DFT results

When a T-phase (P42/nmc) ZrO₂ (112) film with 8 layers of metal ions and vacuum on both sides (indexed on a 3.6 × 3.6 × 5.2 Å cell, with 1 H2O taken up on each face per 37 Å² cell) is calculated with r²SCAN+rVV10 (remark: not checked against measurements; it may have no barrier to the lower form; only metastable), the surface stress along the 5.08 Å cell edge (tensile positive) is -1.57 N/m, the surface stress component perpendicular to the 5.08 Å axis (positive in tension) is 2.60 N/m and the abs. shear surface stress (along the 5.08 Å cell axis) is 0.05 N/m.